DFT results

1. ErTl7 [P4/mmm], (112) surface: r²SCAN+rVV10 work function 3.80 eV
2. LiSc3Ru2 [P4/mmm]: DFT (r2SCAN) formation energy per atom -0.45 eV atom⁻¹
3. GeSe15O32 [Cm]: HSE06+D3 formation energy per atom -0.69 eV atom⁻¹
4. MgSi23 [Pm-3n], interstitial Na: DFT (r2SCAN) binding energy for single-Na insertion 0.52 eV, insertion voltage for a single Na atom 0.52 V, lattice volume expansion due to a single sodium interstitial -0.2 Å^3, change in the cell's net magnetic moment due to a single sodium interstitial 0.00 Bohr magnetons
5. FeSn(BO3)2 [R-3]: hybrid DFT (HSE06) calculated smallest direct band-gap energy E_g,dir 3.09 eV, density 4.92 g/cm3, decomposition energy ΔE_d (compound minus competing phases) -2 meV/atom
6. Ba2Ag5Zn5 [Amm2]: r²SCAN+rVV10 bulk modulus K 60 GPa
7. scheelite-type CaMoO4 [I41/a], (101) surface: DFT (r2SCAN) specific surface energy 0.67 J m⁻²
8. rock-salt LuN: DFT (r2SCAN) bulk modulus K 186 GPa